compound & case & theory & remark & decades of uptake selectivity, oxidised Cu over SiO$_{2}$, at 150 °C \\
\hline
Cu with native oxide, represented by Cu$_{2}$O(100) bearing 5.6 bridging OH/nm², compared to a-SiO$_{2}$ bearing 4.1 OH/nm² & initial uptake of tricarbonyl(trimethylenemethane)ruthenium after the inhibitor butanethiol (100 Pa; a layer with a one-molecule gap in each cell wherever it stays), p$_{precursor}$ = 10 Pa & transition-state theory on optB88-vdW//r2SCAN+rVV10 (no better than guessing on published processes) & r2SCAN+rVV10 missed its lab check on sticking probabilities; first steps on ideal surfaces, not a film's selectivity; one patch of a glass that a learned potential made; the reference surface relaxed to a lower form; the slab has a lower form; this approach missed its lab check on selectivity; uptake on oxidised Cu may be too low & -41.0 \\